First-principles data

Formula, Space group, Functional, Magnetic moment per atom [μ_B/atom]
chalcopyrite CuAlSe2, I-42d, hybrid DFT (HSE06), 0.00